a shorted capacitor of wurtzite Al0.67Sc0.33N (0001) between Pt(111) electrodes, 8 cation planes thick, ordered alloy with zigzag chains of the rarer cation, fcc Pt strained to fit the film, abrupt single-domain model, polarized from bottom to top, with one N vacancy in the layer of cation plane 3 from the bottom, one per 55 Å², neutral cell by PBEsol on r²SCAN+rVV10 geometries (remark: not checked against measurements) -> uncorrected E_vac relative to N₂ at 0 K 3.52 eV
short-circuited TiN(111)/Al₀.₆₇Sc₀.₃₃N(0001)/TiN(111) capacitor with a wurtzite film and Ti-terminated electrodes, 8 cation planes thick, ordered alloy with zigzag chains of the rarer cation, rock-salt TiN strained to fit the film, abrupt single-domain model, polarized from bottom to top, with one N vacancy in the layer of cation plane 2 from the bottom, one per 55 Å², neutral cell by LDA on r²SCAN+rVV10 geometries (remark: not checked against measurements; the electrode is strained by up to 5.6%) -> uncorrected E_vac relative to N₂ at 0 K 4.97 eV
Pca2_1 Hf₀.₅Zr₀.₅O₂(111) ferroelectric capacitor with Pt(111) electrodes under short-circuit boundary conditions, 6 cation planes thick, ordered alloy, fcc Pt strained to fit the film, abrupt single-domain model, polarization counted from cubic fluorite, polarized from bottom to top, with one O vacancy just above cation plane 1 from the bottom (by its place in the cubic fluorite), on a site that is threefold in the bulk, one per 45 Å², neutral cell by LDA on r²SCAN+rVV10 geometries (remark: not checked against measurements; an electrode reconstructed; the vacancy moved to another sort of site, and these values are for that one; includes a slide or shear of the stack) -> uncorrected E_vac relative to O₂ at 0 K 2.69 eV
(001)-oriented polar orthorhombic Hf₀.₅Zr₀.₅O₂ (space group Pca2_1) between short-circuited titanium-terminated TiN(111) electrodes, 8 cation planes thick, ordered alloy, rock-salt TiN strained to fit the film, abrupt single-domain model, polarization counted from cubic fluorite, polarized from bottom to top, with one O vacancy between cation planes 2 and 3 from the bottom, on a site that is threefold in the bulk, one per 79 Å², neutral cell by PBEsol with a finer k-mesh on r²SCAN+rVV10 geometries (remark: not checked against measurements; the film became distorted at an interface) -> uncorrected E_vac relative to O₂ at 0 K 6.30 eV
a shorted capacitor of polar (Pca21) HfO2 (111) between Ru(0001) electrodes, 6 cation planes thick, hcp Ru strained to fit the film, abrupt single-domain model, polarization counted from cubic fluorite, polarized from bottom to top, with one O vacancy just under cation plane 2 from the bottom (by its place in the cubic fluorite), on a site that is fourfold in the bulk, one per 45 Å², neutral cell by LDA on r²SCAN+rVV10 geometries (remark: not checked against measurements; includes a local reversal of the film's polarization) -> uncorrected E_vac relative to O₂ at 0 K 6.60 eV
a shorted capacitor of wurtzite Al0.67Sc0.33N (0001) between Mo(110) electrodes, 8 cation planes thick, ordered alloy with zigzag chains of the rarer cation, bcc Mo strained to fit the film, abrupt single-domain model, polarized from bottom to top, with one N vacancy in the outermost layer at the bottom interface, one per 83 Å², neutral cell by RPBE on r²SCAN+rVV10 geometries (remark: not checked against measurements) -> uncorrected E_vac relative to N₂ at 0 K 1.78 eV
a shorted capacitor of wurtzite AlN (0001) between W(110) electrodes, 8 cation planes thick, bcc W strained to fit the film, abrupt single-domain model, polarized from bottom to top, with one N vacancy in the layer of cation plane 7 from the bottom, one per 42 Å², neutral cell by r²SCAN+rVV10 (remark: not checked against measurements) -> uncorrected E_vac relative to N₂ at 0 K 5.26 eV, number of electrons donated by the defect to the bottom electrode's own atoms (Bader analysis) 0.08, ΔNe (Bader, defect to top electrode's own atoms) 0.20